compound, space group, system, theory, calculated energy gap [eV]
orthorhombic VIn₃O₄Cl₄, Fmm2, -, HSE06+D3(BJ), 3.13
rhombohedral MgZn₃S₂Se₂, R3m, -0.5% uniaxial strain along [0001], GW (G0W0 from r²SCAN), 2.95
orthorhombic La₄Au₂Zn₅Ag, Fmm2, -, HSE03, 0.00
rhombohedral NaRhF₆, R3̄, "-2.4% biaxial strain in the (0001) plane, other dimensions held", GGA-PBEsol, 0.00